DFT results

LDA predicts that the (11-20) surface of BeCdHgSe3 (space group P3m1) (6.1 Å film) has an ionization potential (IP) of 5.90 eV. GGA-PBE gives silicon-site germanium (Ge_Si) (6-fold site) in Ir2Si3 (space group P-3m1) (1 in 18) a cell length a of 4.070 Å, a c-axis lattice parameter of 5.212 Å, a mean dopant-site bond length (CN = 6) of 2.575 Å and a relative change in volume per atom of 0.800 %. PET-MAD-S 1.6 (machine-learned potential) gives ThRhGa (space group P-62m) a mean atomic volume of 20.3 Å³/atom. GGA-PBE gives NiRu3Si8 (space group Pm-3m) a ΔHf of -0.30 eV/atom. LDA predicts that Zr2NbCN2 (space group Cm) has a density of states within about 0.4 eV of the Fermi energy of 0.478 states/eV per atom. r²SCAN predicts that NbW4 (space group I4/mmm) has a cell length a of 3.192 Å and a c-axis lattice parameter of 16.02 Å. GGA-PBEsol predicts that the (11-20) surface of In2PAs (space group R3m) (4.2 Å film) has an ionization potential (IP) of 5.24 eV. r2SCAN+D4 predicts that a neutral vacant oxygen site (Va_O) (site 1 of 2) in dimercury sulfate (space group P2/c) (28-atom cell, from the pure elements) (remark: doubtful: it includes the strain energy of another functional's geometry) has a defect formation energy of 2.59 eV. LDA predicts that a slab model of the (111) surface of PtIn2 (about 15 Å thick) has an electron work function of 4.37 eV. WC gives the (001) surface of CdAl5 (space group P2/m) (14.4 Å film) a computed bandgap energy of 0.00 eV. PET-MAD-S 1.6 (machine-learned potential) predicts that HfZrTiN3 (space group Imm2) (remark: without LO-TO splitting) has a highest optical phonon frequency at Γ of 549 cm^-1. r²SCAN predicts that the (001) surface of Ni2GeSi (space group P21/m) (5.8 Å film) has an electron work function of 4.48 eV. MACE-MPA-0 (machine-learned potential) gives TaNbP2 (space group Pmm2) a ΔHf of -0.92 eV/atom. optB88-vdW gives the (11-20) surface of akimotoite (magnesium metasilicate) (space group R-3) (9.4 Å film) (remark: doubtful: it includes the strain energy of another functional's geometry) a surface energy of 1.65 J m-2. RPBE predicts that zinc at a substitutional site (Zn_W) in body-centered cubic wolfram (1 in 32) has a density of states within about 0.4 eV of the Fermi energy of 0.436 states/eV per atom. GGA-PBE predicts that Sc2H3F3 (space group R32) has a cell length a of 5.621 Å and a c-axis lattice parameter of 13.80 Å.